Calculated properties

crystal	space group	method	remark	formation energy referenced to the P1 phases of Ge4RuP4 and Sn4RuP4 [meV/atom]
Ge2 P4 Ru1 Sn2	P1, #1	MS-PBEl	doubtful: it includes the strain energy of another functional's geometry	41.89